Computed values

1. ZnCsSbTe$_{3}$ (space group #63): r²SCAN+rVV10 absorption of a small sphere in water (400 to 700 nm) 12 μm²/μm³, absorption of a small sphere in water (700 to 1350 nm) 2.4 μm²/μm³
2. Ca$_{2}$YPaN$_{4}$ (calcium yttrium protactinium nitride) (space group #10): r²SCAN electrons per atom (filled shells, N 2p) 4.2, band centre from the valence band top (filled shells, N 2p) -1.49 eV